Calculated properties

formula & method & remark & energy of the proposed path's top relative to the gas-phase reactant [eV] \\
\hline
the reaction SiCl4* → SiCl3* + Cl* on Mo(111) & rev-vdW-DF2 & this method missed its lab check; it probably has a faster way to split; no saddle, as the path falls straight to the products; a reactant or product has no intact minimum; further bonds break past the saddle & -2.82 \\
surface reaction SiH$_2$Cl$_2$_ads → SiHCl$_2$_ads + H_ads on single-crystal Ru(0001) & r2SCAN+rVV10//rev-vdW-DF2 & the same calculation in rev-vdW-DF2 missed its lab check; it probably has a faster way to split; no saddle, as the path falls straight to the products; a reactant or product has no intact minimum & -0.65 \\